First-principles data

crystal	theory	energy relative to the initial configuration [eV]
Si: the Si(001) surface with 2 O and 4 H added, and 2 Si removed, structure ef62c2	r2SCAN	-6.44